{"compound": "Ti4Au3N2", "space_group": "No. 194", "method": "r2SCAN", "shear modulus G [GPa]": 65, "Young's modulus [GPa]": 174}
{"compound": "PbMgTeO6", "space_group": "No. 102", "method": "r2SCAN", "shear modulus G [GPa]": 78, "Young's modulus [GPa]": 200}
{"compound": "Ir2Si", "space_group": "No. 164", "method": "r²SCAN+rVV10", "shear modulus G [GPa]": 163, "Young's modulus [GPa]": 412}
{"compound": "K2NaSc9In6Se18", "space_group": "No. 63", "method": "r²SCAN+rVV10", "shear modulus G [GPa]": 28, "Young's modulus [GPa]": 70}